First-principles data

With DFT (LDA), we obtain for SnSi5C4Ge2 [P3m1, no. 156] (+1.5% biaxial strain in the (10-10) plane) an average DOS within approximately ±0.4 eV of the Fermi level of 0.172 states/eV per atom.